Computed values

compound; space group; system; method; result; expt.
VO2; I4/m; -; DFT-r2SCAN; "unit cell dimension a 10.03 angstrom; lattice constant c 2.839 angstrom; D_calc 3.860 g/cm³; average distance from each atom to its closest neighbor 1.841 angstrom; minimum atomic pair distance r_min 1.829 angstrom"; "a = 8.476, c = 3.824 Å (VO2 (A_H)); VO2 (P21/c): density 4.65 g/cm³ (specific gravity)"
pyrochlore calcium pyroniobate; -; substitutional Ba impurity at the Nb site (Ba_Nb), substituted fraction x = 1/8; DFT-r2SCAN; "unit cell dimension a 10.56 angstrom; mean distance between the dopant and its 6 nearest neighbours 2.585 angstrom; relative change in volume per atom 3.729 %"; -